DFT results

Mo2ReS5Se (Cm), atomically thin sheet, 1 monolayer; PBE+D3(BJ); electronic DOS in a window of about ±0.2 eV centered on the Fermi energy 0.491 states/eV per atom
YNbPd(110) surface (I4mm), 11.4 Å slab; LDA; electronic DOS in a window of about ±0.2 eV centered on the Fermi energy 1.066 states/eV per atom
Nb4CN3 (Cmmm), substitutional B impurity at the N site (B(N)) (site 2 of 2), 16.7% B doping; PBE; electronic DOS in a window of about ±0.4 eV centered on the Fermi energy 0.409 states/eV per atom
potassium metatantalate (P4/mmm), neutral O vacancy (V(O)) (site 1 of 2), biaxial ε_∥ = -1% on (001), 30 atoms/cell; PBEsol (remark: doubtful: the moment doesn't fit the electron count, so bands are partly filled on this k-mesh); total spin magnetic moment of the cell 1.177 μ_B; largest local spin magnetic moment μ_spin 0.166 μ_B